First-principles data

Cu3Ga3Al4 (Im-3m), (321) surface by DFT-r2SCAN -> surface energy 0.82 J/m2
Cd2HfNbO6 (R-3) by DFT-HSE06 -> calculated least direct gap 3.51 eV, density 6.24 g/cm³
LuSc₂N₂ (No. 164) by r2SCAN+D4 -> net magnetic moment 0.00 μB/atom
Sc₄AlB₆ (No. 65) by DFT-r2SCAN -> shear modulus 153 GPa, Young's modulus 346 GPa
copper antimony ditelluride (CuSbTe₂) (No. 156) by r2SCAN+rVV10 (remark: with spin-orbit coupling) -> energy above competing phases 42 meV/atom
ScPtZn (No. 63) by DFT-r2SCAN -> phonon-limited resistivity at 300 K 14.6 μΩ cm
CuPdTe₂I (No. 62) by DFT-r2SCAN -> net magnetic moment 0.00 μB/atom
Ba₂GeAs₂P₂ (No. 24), temperature: 600, bands: hse06, carriers: electrons, doping: 19 by phonons at Γ and the response to a field (r2SCAN) -> static permittivity, as AMSET was given it 18.6, polar phonon's effective energy 16 meV